Formula	Symmetry	Case	Theory	Remark	Magnetic moment per atom [μ_B/atom]
tetragonal La2CrAlO6	P4/mmm, No. 123	-	LAK	not the ground state	0.30
Co2Pt2Ni3	C2/m	+0.8% uniaxial strain along [010]	HSE03	-	1.11
Ge8H24N6NiO4	P-1	-	hybrid DFT (HSE06)	-	0.05
monoclinic NiGa2S4	C2/m, No. 12	-4.5% isotropic strain within the (001) plane	LDA (VWN)	-	0.00
CoRhAl	F-43m	on the lattice of CoCuAl	DFT (PBEsol)	-	0.62
FeAl	Pm-3m	+1.6% biaxial strain in the (111) plane	rev-vdW-DF2	-	0.32
BaTaCoO6	P312	on the lattice of BaTaRhO6	DFT-LDA	-	0.22
cubic Pb2CoSbO6	Fm-3m, No. 225	-	rSCAN	doubtful: the cells may be in different spin or electronic states, so their differences needn't come from the stated change	0.40
V6NiBi2	P-62m	on the lattice of Ti6NiBi2	DFT (r2SCAN)	doubtful	0.04
tetragonal ScCr2Ge2	I4/mmm, No. 139	-0.5% isotropic strain within the (001) plane	DFT (r2SCAN)	-	0.00
orthorhombic Co5Ge3	Cmmm, No. 65	-	DFT (r2SCAN)	-	0.50
tetragonal Ba2CuSi2O7	P-42_1m, No. 113	at 6 GPa	AK13	-	0.08
rhombohedral Fe6InSi	R-3m, No. 166	-	DFT (PBEsol)	-	1.39
rhombohedral MnPd2Al4	R-3m, No. 166	FM spin arrangement	DFT (PBEsol)	-	0.27
tetragonal Mn3Co4Ga	P4/mmm, No. 123	-	PBEsol+SOC	-	1.51
tetragonal ReRh5Ni2	I4/mmm, No. 139	at 8 GPa	DFT (PBEsol)	-	0.05
tetragonal Tl2MnF4	I4/mmm, No. 139	-	LDA+U	-	0.71
tetragonal Y2CoNi4Ge3	P-4m2, No. 115	-	mBEEF	doubtful	0.29
orthorhombic Mg2Co2Ga	Immm, No. 71	using the Mg2Pd2Ga cell parameters	TM	-	0.32
orthorhombic Co4Al3Ge	Pmmm, No. 47	-3% uniaxial deformation along [001], cell otherwise fixed	TASK	-	0.21
orthorhombic Mn2RuPd6	Fmmm, No. 69	-	N12	doubtful	0.72
Ba2ScFeO6	P4/mmm	spins up-up-down	BLYP	-	0.12
rhombohedral FeCo3Pd3	R3m, No. 160	-	DFT (PBEsol)	-	1.27
Fe5Pt2	C2/m	on the lattice of Fe5Co2	DFT (r2SCAN)	-	2.05